crystal	system	theory	remark	segregation energy from its most stable form, which pushes one Ni off its site into an interstice, in bulk NiSi (negative if bound) (most stable site) [eV]
interstitial O at the (101) twin boundary in NiSi with the MnP structure	one segregated atom for every 1.01 nm² of boundary	RPBE	not checked against measurements	-1.71